Calculations on cubic perovskite strontium ferrate(IV) [Pm-3m] with r²SCAN yield a mass density of 5.66 g/cm3, a decomposition energy (negative if stable) of -24 meV atom⁻¹, an E_coh of 5.28 eV/atom and a total DOS at the Fermi energy of 0.17 per eV per atom. In experiments on SrFeO3 (Pm-3m), the density is 5.488 g/cm³ (perovskite, from unit-cell volume).

With r2SCAN+U, we obtain for Sr3BiFe4O12 [Pmm2] a mass density of 6.30 g/cm3, a decomposition energy (negative if stable) of 29 meV atom⁻¹ and a total DOS at the Fermi energy of 0.11 per eV per atom.

Calculations on monoclinic KTcO(PO4) [C2/m] (NM calculation) with r²SCAN yield a mass density of 4.19 g/cm3 and an E_coh of 5.20 eV/atom.

Calculations on tetragonal NaMn2SbTe [I4mm] with r²SCAN yield a mass density of 4.49 g/cm3 and an E_coh of 3.00 eV/atom.

With r2SCAN+U, we obtain for tetragonal La2Ga2VO7Br [P4bm] a mass density of 5.49 g/cm3 and a decomposition energy (negative if stable) of 209 meV atom⁻¹.

Calculations on rhombohedral Na2GeB3 [R-3m] with r²SCAN yield a mass density of 2.78 g/cm3, a decomposition energy (negative if stable) of 49 meV atom⁻¹ and an E_coh of 4.20 eV/atom.

With r²SCAN, we obtain for trigonal Na2Ga4O7 [P-3] a mass density of 4.82 g/cm3, a decomposition energy (negative if stable) of 51 meV atom⁻¹ and an E_coh of 4.56 eV/atom.

With r²SCAN, we obtain for cubic AgPdF3 [Pm-3m] a mass density of 6.04 g/cm3, a decomposition energy (negative if stable) of 103 meV atom⁻¹ and an E_coh of 3.14 eV/atom.